Compound & Symmetry & System & Method & Remark & Result \\
\hline
zirconium molybdenum nitride (ZrMoN2) & P-6m2 & (10-10) plane strained biaxially by +1% & r²SCAN+rVV10 & - & density of states within about 0.2 eV of the Fermi level 0.321 states/eV per atom \\
rutile VO2 & P42/mnm & -1% uniaxial strain along [001] & LDA & doubtful & energy relative to the unstrained cell 1.386 meV/atom; uniaxial stress, positive in tension -2.300 GPa \\
zirconium tin sulfide (ZrSnS4) & P3m1 & sheared by +4.5% between the [1-100] and [0001] axes & r²SCAN+rVV10 & - & computed band gap 1.12 eV \\
magnesium cadmium oxide (Mg2CdO3) & C2/m & (100) plane strained biaxially by -0.75% & LDA & - & computed band gap 2.14 eV \\